Calculated properties

PBEsol, Reuss's bound at 300 K gives cubic CuTi2S4 a Reuss bulk modulus at 300 K by PBEsol of 102.8 GPa.
PBEsol, Reuss's bound at 300 K predicts that LiCu2Zn2Ga (P-3m1, trigonal) has a Reuss bulk modulus at 300 K by PBEsol of 92 GPa.
PBEsol, Reuss's bound at 300 K predicts that Mo4PdP5 (P63/mmc) has a Reuss bulk modulus at 300 K by PBEsol of 209.2 GPa.
PBEsol, Reuss's bound at 300 K predicts that NdRe6Si2 (I4/mmm) has a Reuss bulk modulus at 300 K by PBEsol of 224 GPa.
PBEsol, Reuss's bound at 300 K predicts that Ir4Zn3Ge (Im-3m, cubic) has a Reuss bulk modulus at 300 K by PBEsol of 235.5 GPa.
PBEsol, Reuss's bound at 300 K predicts that Y2AgAu2 (I4/mmm, tetragonal) has a Reuss bulk modulus at 300 K by PBEsol of 84.3 GPa.
PBEsol, Reuss's bound at 300 K predicts that Yb3Rh3Ga8 (Immm, orthorhombic) has a Reuss bulk modulus at 300 K by PBEsol of 86.9 GPa.
PBEsol, Reuss's bound at 300 K predicts that HoZn (Pm-3m, cubic) has a Reuss bulk modulus at 300 K by PBEsol of 66 GPa.
PBEsol, Reuss's bound at 300 K gives LaYAu (Pnma, orthorhombic) a Reuss bulk modulus at 300 K by PBEsol of 57.7 GPa.
PBEsol, Reuss's bound at 300 K predicts that Zr3P (Pnma) has a Reuss bulk modulus at 300 K by PBEsol of 126.3 GPa.
PBEsol, Reuss's bound at 300 K predicts that BaSi8 (P-3m1, trigonal) has a Reuss bulk modulus at 300 K by PBEsol of 71.9 GPa.
PBEsol, Reuss's bound at 300 K gives Li2LaSe2I (P-3m1, trigonal) a Reuss bulk modulus at 300 K by PBEsol of 28.4 GPa.
PBEsol, Reuss's bound at 300 K gives La3Y (Pm-3m, cubic) a Reuss bulk modulus at 300 K by PBEsol of 30.3 GPa.
PBEsol, Reuss's bound at 300 K gives NbNi4Ga4 (P63/mmc) a Reuss bulk modulus at 300 K by PBEsol of 154.3 GPa.
PBEsol, Reuss's bound at 300 K predicts that Zr5Sb3As (P63/mcm) has a Reuss bulk modulus at 300 K by PBEsol of 117.8 GPa.
PBEsol, Reuss's bound at 300 K predicts that Ti5Si3C (P63/mcm, hexagonal) has a Reuss bulk modulus at 300 K by PBEsol of 156.9 GPa.
PBEsol, Reuss's bound at 300 K gives DyMg5CuAg3 (R3m, rhombohedral) a Reuss bulk modulus at 300 K by PBEsol of 56.6 GPa.
PBEsol, Reuss's bound at 300 K gives LiNbB4 (P6/mmm, hexagonal) a Reuss bulk modulus at 300 K by PBEsol of 125 GPa.
PBEsol, Reuss's bound at 300 K predicts that CoTi2S4 (Fd-3m, cubic) has a Reuss bulk modulus at 300 K by PBEsol of 102.2 GPa.
PBEsol, Reuss's bound at 300 K gives LiSi (I41/a, tetragonal) a Reuss bulk modulus at 300 K by PBEsol of 50.6 GPa.
PBEsol, Reuss's bound at 300 K predicts that Th2OsGe2 (C2/m, monoclinic) has a Reuss bulk modulus at 300 K by PBEsol of 100 GPa.
PBEsol, Reuss's bound at 300 K predicts that Sr2La2Sb3 (I213, cubic) has a Reuss bulk modulus at 300 K by PBEsol of 44.7 GPa.
PBEsol, Reuss's bound at 300 K gives Hf2Zr3Ir3H (P63/mcm) a Reuss bulk modulus at 300 K by PBEsol of 169.8 GPa.
PBEsol, Reuss's bound at 300 K predicts that Mo4Ni3Al5B4 (Pmmm, orthorhombic) has a Reuss bulk modulus at 300 K by PBEsol of 201.7 GPa.